Simulation summary

CaAl<sub>2</sub>O<sub>4</sub> (No. 11), (101) facet
functional: the study of adsorption in HSE06+D4 (starting from r2SCAN's structures)
ΔE<sub>ads</sub> of F (HSE06-D4): 1.195 eV

Ba<sub>3</sub>Hf<sub>2</sub>O<sub>7</sub> (No. 139), (001) facet
functional: the study of adsorption in HSE06+D4 (starting from r2SCAN's structures)
ΔE<sub>ads</sub> of F (HSE06-D4): 0.893 eV

Ruddlesden-Popper SrLa<sub>2</sub>Al<sub>2</sub>O<sub>7</sub>, (001) facet
functional: the study of adsorption in HSE06+D4 (starting from r2SCAN's structures)
ΔE<sub>ads</sub> of F (HSE06-D4): 0.786 eV

SrZnO<sub>2</sub> (No. 62), (001) facet
functional: the study of adsorption in HSE06+D4 (starting from r2SCAN's structures)
ΔE<sub>ads</sub> of F (HSE06-D4): 0.248 eV

ordered Ba<sub>0.5</sub>Ca<sub>0.5</sub>O<sub>2</sub> (No. 2), (110) facet, slab: large
functional: the study of adsorption in HSE06+D4 (starting from r2SCAN's structures)
ΔE<sub>ads</sub> of F (HSE06-D4): 0.295 eV

YScO<sub>2</sub>(O<sub>2</sub>) (No. 8), (010) facet
functional: the study of adsorption in HSE06+D4 (starting from r2SCAN's structures)
ΔE<sub>ads</sub> of F (HSE06-D4): -0.165 eV

Ca6Al2O (C2/m), (111) surface
functional: the study of adsorption in HSE06+D4 (starting from r2SCAN's structures)
ΔE<sub>ads</sub> of F (HSE06-D4): -2.999 eV

BaCaZr<sub>2</sub>O<sub>6</sub> (No. 44), (100) facet
functional: the study of adsorption in HSE06+D4 (starting from r2SCAN's structures)
ΔE<sub>ads</sub> of F (HSE06-D4): 0.353 eV

Ba<sub>4</sub>Hf<sub>3</sub>O<sub>10</sub> (No. 139), (001) facet
functional: the study of adsorption in HSE06+D4 (starting from r2SCAN's structures)
ΔE<sub>ads</sub> of F (HSE06-D4): 0.916 eV

Ruddlesden-Popper Sr2TiO4 (I4/mmm), (001) surface
functional: the study of adsorption in HSE06+D4 (starting from r2SCAN's structures)
ΔE<sub>ads</sub> of F (HSE06-D4): 0.806 eV

LuYO<sub>2</sub>(O<sub>2</sub>) (No. 8), (010) facet
functional: the study of adsorption in HSE06+D4 (starting from r2SCAN's structures)
ΔE<sub>ads</sub> of F (HSE06-D4): -0.19 eV

ordered Ba<sub>0.5</sub>Sr<sub>0.5</sub>HfO<sub>3</sub> (Fm-3m, cubic), (211)-oriented surface
functional: the study of adsorption in HSE06+D4 (starting from r2SCAN's structures)
ΔE<sub>ads</sub> of F (HSE06-D4): -0.167 eV

rock-salt SrO (Fm-3m), (100) surface
functional: the study of adsorption in HSE06+D4 (starting from r2SCAN's structures)
ΔE<sub>ads</sub> of F (HSE06-D4): 0.906 eV

ordered Sr<sub>0.8</sub>Ca<sub>0.2</sub>O (No. 87), (110) facet
functional: the study of adsorption in HSE06+D4 (starting from r2SCAN's structures)
ΔE<sub>ads</sub> of F (HSE06-D4): 0.004 eV

Sr<sub>3</sub>Zr<sub>2</sub>O<sub>7</sub> (No. 139), (001) facet
functional: the study of adsorption in HSE06+D4 (starting from r2SCAN's structures)
ΔE<sub>ads</sub> of F (HSE06-D4): 0.686 eV